Simulation summary

Formula	Case	Method	Post-reaction HOMO level of the slab relative to E_vac (any gaseous by-product removed) [eV]	Slab LUMO energy relative to vacuum after the reaction step (any gaseous product removed) [eV]	Change in slab dipole per cell along the outward normal from before to after the step, once any volatile product has left [e Å]
β-Si3N4(0001) terminated with 6.0 NH2 and 6.0 NH groups per nm²	reaction N-H* + In(NMe2)3 → N-In(NMe2)2* + HNMe2 (first ligand exchange), 1.50 nm² cell	r²SCAN+rVV10	-4.25	-0.95	-0.35